DFT results

When NbSi4Ti (Amm2) (uniaxial [001] strain of +3%, laterally clamped) is calculated with PBEsol, the average nearest-neighbor distance ⟨d_NN⟩ is 2.510 Å, the minimum first-shell distance around Ti is 2.579 Å and the distance from Ti to its farthest first-shell neighbor is 2.834 Å.
When a two-dimensional structure of ordered VCl1.5Br1.5 (same cell size and shape as Ti2Cl3Br3) is calculated with PBE, the average nearest-neighbor distance ⟨d_NN⟩ is 2.435 Å, the separation of the outermost nuclei along the surface normal is 2.837 Å and the average nearest-neighbor distance at the 6-coordinate V site is 2.455 Å.
When CuGaO2 (R-3m) (same cell size and shape as CuAlO2) is calculated with PBEsol, the average nearest-neighbor distance ⟨d_NN⟩ is 1.835 Å and the average nearest-neighbor distance at the 6-coordinate Ga site is 1.936 Å.
We ran PBEsol on a sheet of GeBiSbS4 (+1% biaxial strain in its plane) and found that its average nearest-neighbor distance ⟨d_NN⟩ is 2.692 Å, its separation of the outermost nuclei along the surface normal is 9.536 Å, its minimum first-shell distance around S is 2.657 Å and its distance from S to its farthest first-shell neighbor is 2.956 Å.
When beta-pyrochlore CsO6W2 (ε_biax = +3% in the (001) plane, all other strains zero) is calculated with PBE, the average nearest-neighbor distance ⟨d_NN⟩ is 2.121 Å, the minimum first-shell distance around Cs is 3.317 Å and the distance from Cs to its farthest first-shell neighbor is 3.439 Å.
When GeN2Zn (P-6m2) (same cell size and shape as ZnSiN2) is calculated with PBE+D3(BJ), the average nearest-neighbor distance ⟨d_NN⟩ is 1.814 Å and the average nearest-neighbor distance at the 3-coordinate Ge site is 1.814 Å.
When Ba8H2OP4 (I4/mmm) (same cell size and shape as Ba8As4OH2) is calculated with PBEsol, the average nearest-neighbor distance ⟨d_NN⟩ is 2.806 Å and the average first-shell bond length around the P site is 3.579 Å.
We ran PBEsol on a sheet of LuCl3 (remark: doubtful) and found that its average nearest-neighbor distance ⟨d_NN⟩ is 2.563 Å and its average nearest-neighbor distance at the 6-coordinate Lu site is 2.563 Å.